[r²SCAN+U] MnP2O7 in C2/m: computed Eg^dir = 2.37 eV
[r²SCAN] TmNi2Ge in Pnma: ΔHf = -0.65 eV/atom